DFT results

The etch step (*O)3SiF + HF(g) + H2O(g) → (*O)2SiF2 + *OH + H2O(g) (HF breaking the Si-O back bond, with H2O as the proton's relay) on amorphous SiO₂ surface with an OH density of 4.1 nm⁻² (Si site, starting bonds (Å): F 1.58, O 1.60, O 1.61, O 1.63, cell 1.45 nm²) was studied in r²SCAN+rVV10 (remark: one patch of a glass that a learned potential made; one site of one small amorphous model; the reference surface relaxed to a lower form; the surface is metastable, as it has a lower form), where its lower limit of the imaginary vibrational frequency at the transition state equals 217 cm⁻¹.
Within r²SCAN+rVV10, the reaction Si3H8(g) + H* → SiH3* + Si2H6(g) (exchange with a surface group; the molecule's Si atom gives one of its own H atoms to the leaving group, and takes the surface's) at a surface Si atom on Si(001)-(2×1):H at an in-plane strain of −3.0% (A = 2.22 nm² per surface cell) is found to have a lower limit of the transition-state imaginary frequency of 42 cm⁻¹.